Task: estimate the harmonic transition-state theory on rev-vdW-DF2 result for the reaction MoHCp(CO)2* → MoH(CO)2* + (Cp)* on Mo(110) (remark: this method missed its lab check on barriers; a lower path, on which other bonds change too, may exist; DFT didn't follow the whole path).
Answer: log10 of the forward rate constant in s⁻¹ at 200 °C -7.1, log10 of the forward rate constant in s⁻¹ at 300 °C -3.4, log10 of the forward rate constant in s⁻¹ at 400 °C -0.8 and log10(k<sub>rev</sub>/s⁻¹) at 300 °C, per site at unit coverages -2.4

Task: estimate the harmonic transition-state theory on rev-vdW-DF2 result for the reaction SiH4* + Cl* → SiH3* + HCl* on Si-terminated C49-TiSi2(021) (axes a < c < b) (remark: this method missed its lab check on barriers; DFT didn't follow the whole path).
Answer: log10(k<sub>f</sub>/s⁻¹) at 200 °C, per site at unit coverages 3.2, log10(k<sub>f</sub>/s⁻¹) at 300 °C, per site at unit coverages 4.9, log10(k<sub>f</sub>/s⁻¹) at 400 °C, per site at unit coverages 6.0 and log10(k<sub>rev</sub>/s⁻¹) at 300 °C, per site at unit coverages 8.6

Task: estimate the harmonic transition-state theory on r²SCAN+rVV10//rev-vdW-DF2 result for the reaction Mo(N(CH3)2)3* → Mo(N(CH3)2)2* + N(CH3)2* on Si-terminated tetragonal MoSi2(112) (remark: the same calculation in rev-vdW-DF2 missed its lab check on barriers; the surface itself rearranges; the barrier may be too low, as DFT didn't follow the whole path).
Answer: log10 of the forward rate constant in s⁻¹ at 200 °C 5.4, log10 of the forward rate constant in s⁻¹ at 300 °C 6.8, log10 of the forward rate constant in s⁻¹ at 400 °C 7.8 and log10(k<sub>rev</sub>/s⁻¹) at 300 °C, per site at unit coverages -4.6

Q: What does harmonic transition-state theory on optB88-vdW//rev-vdW-DF2 give for the reaction Ru(acac)2(CO)2* → Ru(acac)2(CO)* + CO* on Ru(0001) precovered with 1.9 acac per nm² (1.59 nm² cell, acac: acetylacetonate) (remark: the same calculation in rev-vdW-DF2 missed its lab check on clean surfaces' barriers; the saddle has no imaginary mode on a rigid slab; may be too fast, as any rise to the separated fragments isn't counted)?
A: The log10 of the forward rate constant in s⁻¹ at 200 °C is 6.8, the log10 of the forward rate constant in s⁻¹ at 300 °C is 7.8 and the log10 of the forward rate constant in s⁻¹ at 400 °C is 8.5.

Q: What does harmonic transition-state theory on optB88-vdW//rev-vdW-DF2 give for surface decomposition of SiBrI<sub>2</sub>* to SiBrI* + I* on the Si termination of TaSi<sub>2</sub>(10-12) (remark: the same calculation in rev-vdW-DF2 missed its lab check on barriers)?
A: The log10 of the forward rate constant in s⁻¹ at 200 °C is 11.7, the log10 of the forward rate constant in s⁻¹ at 300 °C is 11.8 and the log10 of the forward rate constant in s⁻¹ at 400 °C is 11.9.

Task: estimate the harmonic transition-state theory on RPBE//rev-vdW-DF2 result for the reaction Rh(CH2CHCHCH2)(Cp)* + O* → Rh(CH2CHCHCH2)* + cyclo[CH(O)CHCHCHCH]* on Rh(111) (remark: a lower path, on which other bonds change too, may exist; only an estimate, as no saddle converged).
Answer: log10(k<sub>f</sub>/s⁻¹) at 200 °C, per site at unit coverages -4.4, log10(k<sub>f</sub>/s⁻¹) at 300 °C, per site at unit coverages -1.5, log10(k<sub>f</sub>/s⁻¹) at 400 °C, per site at unit coverages 0.6 and log10(k<sub>rev</sub>/s⁻¹) at 300 °C, per site at unit coverages 3.1

Q: What does harmonic transition-state theory on optB88-vdW//rev-vdW-DF2 give for the bond scission of adsorbed COOH that gives COH* and O* on cobalt (0001) (remark: the same calculation in rev-vdW-DF2 missed its lab check on barriers)?
A: The log10 of the forward rate constant in s⁻¹ at 200 °C is 3.5, the log10 of the forward rate constant in s⁻¹ at 300 °C is 5.1, the log10 of the forward rate constant in s⁻¹ at 400 °C is 6.3 and the log10(k<sub>rev</sub>/s⁻¹) at 300 °C, per site at unit coverages is 0.5.

Q: What does harmonic transition-state theory on r²SCAN+rVV10//rev-vdW-DF2 give for the reaction CH3C(CH2)(CH3)NH2* → CH3C(CH)(CH3)NH2* + H* on Ir(111) (remark: the same calculation in rev-vdW-DF2 missed its lab check on barriers)?
A: The log10 of the forward rate constant in s⁻¹ at 200 °C is 10.6, the log10 of the forward rate constant in s⁻¹ at 300 °C is 11.0, the log10 of the forward rate constant in s⁻¹ at 400 °C is 11.3 and the log10(k<sub>rev</sub>/s⁻¹) at 300 °C, per site at unit coverages is 7.2.